First-principles data

Compound; Case; Functional; Bader charge of Sn (average) [e]; Bader charge of Hf (average) [e]; Bader charge of Zr (average) [e]; Bader charge of O (average) [e]
tin-doped Hf0.5Zr0.5O2 in the polar Pca2_1 phase, Sn on 6.25% of cation sites; in-plane lattice fixed to the polar phase's (111) plane at +2% biaxial strain, most stable orientation of this phase, one Hf15Zr15Sn2O64 special quasirandom structure; r2SCAN+rVV10; 2.58; 2.73; 2.69; -1.35